DFT results

Crystal & Symmetry & Case & Theory & Remark & Result \\
\hline
2H-NbS2 & P63/mmc & at 0.5 GPa & LDA & - & density of states within about 0.2 eV of the Fermi energy 0.862 states/eV per atom \\
LiNiOS & R3m & external pressure of 16 GPa & PBEsol & - & density of states within about 0.2 eV of the Fermi energy 0.479 states/eV per atom; average Fermi velocity 3.115 10⁵ m/s \\
Ni3Fe & Fm-3m & - & r²SCAN & doubtful & density of states within about 0.2 eV of the Fermi energy 0.944 states/eV per atom; spin polarization near the Fermi level -67.32 % \\
zincblende NbN & F$\bar{4}$3m & - & WC & - & density of states within about 0.2 eV of the Fermi energy 0.692 states/eV per atom; average Fermi velocity 3.732 10⁵ m/s \\